Computed values

formula	symmetry	functional	elastic constant (C44) [GPa]	elastic constant (C55) [GPa]	elastic constant (C66) [GPa]
Ba6Mg5In	Immm	DFT (r2SCAN)	18.9	5.3	18.7